crystal, symmetry, system, functional, remark, surface energy [J/m2]
(11-20)-oriented ordered Sn0.5Si0.5C surface, "P3m1, trigonal", 5.0 Å film, DFT (PBE), -, 1.72
(10-10)-oriented cesium magnesium trichloride surface, "P6_3/mmc, hexagonal", 18.7 Å film, DFT (PBEsol), -, 0.11
rock-salt LuS, Fm-3m, "(001) surface, 13.3 Å film", r2SCAN+D3(BJ)+SOC, doubtful: it includes the strain energy of another functional's geometry, 0.85
NbW2Mo, Imm2, "(010) surface, 9.1 Å film", PET-OMAD-S (machine-learned potential), -, 3.07
(110)-oriented TiMoN surface, "I4_1md, tetragonal", 4.4 Å film, DFT (PBEsol), -, 3.00
AlCu, P-6m2, "(11-20) surface, 11.0 Å film", DFT (PBE), doubtful: it includes the strain energy of another functional's geometry, 1.08
(010)-oriented FeCoB surface, "Ima2, orthorhombic", 5.0 Å film, DFT (PBEsol), -, 3.58
(111)-oriented antifluorite diiridium phosphide surface, -, 9.7 Å film, DFT (LDA), doubtful: it includes the strain energy of another functional's geometry, 2.34
(11-20)-oriented InGaS3 surface, "R3c, rhombohedral", 9.5 Å film, DFT (PBEsol), -, 0.44
(100)-oriented B27 titanium monosilicide surface, -, 12.9 Å film, DFT (PBEsol), -, 2.59
(010)-oriented ordered Hf0.5Ti0.5Si surface, "Pmc2_1, orthorhombic", 15.3 Å film, DFT (r2SCAN), doubtful: it includes the strain energy of another functional's geometry, 2.50
(001)-oriented MoCo2B4 surface, "Immm, orthorhombic", 12.3 Å film, DFT (LDA), -, 2.87
(11-20)-oriented magnesium germanium nitride surface, "R3m, rhombohedral", 4.8 Å film, DFT (r2SCAN), -, 1.50
(110)-oriented rock-salt scandium phosphide surface, "Fm-3m, cubic", 9.3 Å film, PET-OMat-S (machine-learned potential), -, 1.54
(101)-oriented ferrous oxide surface, "P4_2/mmc, tetragonal", 4.8 Å film, SevenNet-l3i5 (machine-learned potential), not the ground state, 0.67
(101)-oriented LaCo2Ge2 surface, "I4/mmm, tetragonal", 3.8 Å film, DFT (r2SCAN), doubtful: it includes the strain energy of another functional's geometry, 1.42
(100)-oriented RuSeTe surface, "Pmn2_1, orthorhombic", 9.9 Å film, BLYP, doubtful: it includes the strain energy of another functional's geometry, 0.74
(110)-oriented D03-ordered triiron aluminide surface, -, 8.1 Å film, DFT (r2SCAN), doubtful: it includes the strain energy of another functional's geometry, 2.15
(100)-oriented Y2Sc2InN5 surface, "C2/m, monoclinic", 9.6 Å film, r2SCAN+SOC, doubtful: it includes the strain energy of another functional's geometry, 2.90
(001)-oriented Mg2ZnO3 surface, "Immm, orthorhombic", 4.5 Å film, DFT (PBE), -, 2.16
(001)-oriented PbBi surface, "Fm-3m, cubic", 16.0 Å film, DFT (LDA), doubtful: it includes the strain energy of another functional's geometry, 0.40
(10-10)-oriented zinc(II) oxide surface, -, 11.2 Å film, DFT (LDA), doubtful: it includes the strain energy of another functional's geometry, 1.11
B20 CoSi, P213, "(001) surface, 8.8 Å film", DFT (r2SCAN), doubtful: it includes the strain energy of another functional's geometry, 2.08
(11-20)-oriented GaAl2P3 surface, "P3m1, trigonal", 5.8 Å film, DFT (LDA), -, 1.12
(100)-oriented GaAlTeO6 surface, "P-42_1m, tetragonal", 4.6 Å film, DFT (PBE), -, 0.90
(11-20)-oriented CuPt-ordered InP0.5As0.5 surface, -, 8.6 Å film, DFT (PBE), -, 0.50
(100)-oriented CoCu surface, "C2/m, monoclinic", 12.1 Å film, PET-OMat-S (machine-learned potential), -, 1.76
(11-20)-oriented rhombohedral aluminium carbide surface, -, 5.0 Å film, PBE+D3(BJ), doubtful: it includes the strain energy of another functional's geometry, 2.41
TiPtSi, Pnma, "(001) surface, 11.1 Å film", PET-OMat-S (machine-learned potential), -, 2.08
(11-20)-oriented delta-tungsten mononitride surface, "P-6m2, hexagonal", 7.1 Å film, DFT (PBEsol), -, 2.13
(001)-oriented C54 titanium disilicide surface, "Fddd, orthorhombic", 4.3 Å film, DFT (PBE), doubtful: it includes the strain energy of another functional's geometry, 1.82
(11-20)-oriented MnFeTe2 surface, "P-3m1, trigonal", 8.3 Å film, RPBE, doubtful: it includes the strain energy of another functional's geometry, 0.41